YMnScS4 (Imma) was studied in DFT (r2SCAN), where its total magnetic moment per atom equals 0.0 μB per atom.
TiRuTeO7 (P2_12_12) was studied in r2SCAN+rVV10, where its total magnetic moment per atom equals 0.0 μB per atom.
Mg4Ti3VN8 (P6_3/mmc) was studied in DFT (r2SCAN) (remark: the magnetic order is undecided), where its total magnetic moment per atom equals 0.1 μB per atom.
Within DFT (r2SCAN), LaMnNi2 (R-3m) is found to have a total magnetic moment per atom of 1.0 μB per atom.